Computed values

W2Mo2S5Se3 (space group Pm), +1.2% uniaxial strain along [100] by PBE+D3(BJ) → m<sub>h</sub>* (harmonic average over directions) 0.759 m_0, strain energy per atom 1.608 meV per atom, uniaxial stress (+ tensile, − compressive) 2.425 GPa
Mo (space group Im-3m) by WC → electronic density of states at the Fermi level N(E<sub>F</sub>) 0.604 states/eV per atom, ⟨v<sub>F</sub>⟩ 7.977 10⁵ m/s
trigonal MgCdSe<sub>2</sub> (space group P3m1, trigonal) by HSE06@PBE → computed energy band gap 2.11 eV
cubic K<sub>2</sub>ReBr<sub>6</sub>, +2.4% biaxial strain in the (001) plane, other dimensions held by DFT-PBEsol (remark: not the ground state) → largest single-site spin moment (m<sub>max</sub>) 2.315 Bohr magnetons
NbWTe₄ (space group P3̄m1, #164) by SCAN (remark: doubtful: it includes the strain energy of another functional's geometry) → ΔE<sub>f</sub> -0.22 eV per atom
tetragonal Fe<sub>2</sub>PCl (space group P4mm, tetragonal), on the lattice of Mn2PCl by DFT (LDA) → computed energy band gap 0.00 eV
hexagonal TaMoSe<sub>4</sub> (space group P-6m2, hexagonal), -1.5% biaxial strain in the (0001) plane by PBE+D3(BJ) → ε<sub>⊥</sub> (normal to the (0001) plane) 0.510 %
orthorhombic La<sub>3</sub>VO<sub>6</sub> (space group Cmc2<sub>1</sub>, orthorhombic) by PBE+U → largest single-site spin moment (m<sub>max</sub>) 1.850 Bohr magnetons